{"formula": "(1 1 0)-oriented Pt4Pd5Zn4 surface", "sg": "I4/m", "case": "20.5 Å film", "xc": "r2SCAN", "surface formation energy [J/m^2]": 1.8}
{"formula": "VNbO4", "sg": "P-42_1m", "xc": "PBEsol", "density of states N(E) averaged over approximately E_F ± 0.4 eV [states/eV per atom]": 0.380, "near-E_F spin polarization [%]": 77.44, "max. atomic spin moment m_s [μB]": 1.613}
{"formula": "La2AlSi", "case": "(110) thin film, about 10 Å thick (on the ordered crystal's own axes), with Y for the outermost La", "xc": "PBEsol", "work function [eV]": 3.1}
{"formula": "(1 1 0)-oriented CoPt3 surface", "sg": "Pmmm", "case": "4.4 Å film", "xc": "vdW-DF", "max. atomic spin moment m_s [μB]": 2.079}
{"formula": "(0001)-oriented VCo3 surface", "sg": "R-3m", "case": "19.9 Å film", "xc": "r2SCAN+rVV10", "remark": "doubtful", "total magnetic moment per atom [μ_B/atom]": 0.5}
{"formula": "CaOCl", "sg": "C2/m", "case": "two-dimensional structure, 3 layers", "xc": "r2SCAN+D3(BJ)", "cleavage energy E_cl [J/m^2]": 0.2}
{"formula": "IrPdGe2", "sg": "Pmn2_1", "xc": "SevenNet-l3i5 (machine-learned potential)", "modulus of rigidity (Hill average) [GPa]": 31.43, "VRH Young's modulus [GPa]": 87.69, "ν_VRH": 0.395, "longitudinal sound speed in the polycrystalline material [km s⁻¹]": 3.987, "transverse elastic wave velocity in the polycrystal [km s⁻¹]": 1.662, "elastic Debye temperature θ_D [K]": 221.3}
{"formula": "(1 0 0)-oriented Y2Ni2Ga surface", "sg": "Immm", "case": "6.2 Å film", "xc": "HSE12s", "density of states N(E) averaged over approximately E_F ± 0.2 eV [states/eV per atom]": 0.676}